Calculated properties

Calculations on a complex of substitutional arsenic on the silicon site and a missing silicon atom in 4H-silicon carbide (P6$_3$mc, No. 186) (lowest-energy structure on the migration pathway) with DFT (r2SCAN) (remark: a rival form or path lies close; not checked against measurements) yield a min eig(P$_{ij}$), elastic dipole tensor, q = +1, E$_F$ − E$_{VBM}$ = 0 (positive for expansion) of -27.3 eV, an intermediate principal component of the defect elastic dipole in charge state +1, Fermi energy at the valence-band maximum, positive for a defect that expands the host of -1.2 eV and a highest principal component of the elastic dipole tensor, P$_{max}$ (charge state +1, Fermi level at the valence band maximum, positive for expansion of the host) of 2.9 eV.
With hybrid DFT (HSE06), we obtain for a complex of substitutional carbon on the oxygen site and substitutional carbon on the oxygen site in orthorhombic HfO$_2$ (hafnia) (Pca2$_1$, No. 29) (most stable geometry for each charge state) (remark: not checked against measurements) a P$_{min}$ (q = 0), lowest principal value of the elastic dipole tensor P$_{ij}$ (P > 0 for expansion) of -5.3 eV, an intermediate principal elastic dipole component, charge 0 (sign convention: positive = expansive) of 10.6 eV and a largest principal value of the elastic dipole tensor in charge state 0 (positive for lattice expansion) of 23.4 eV.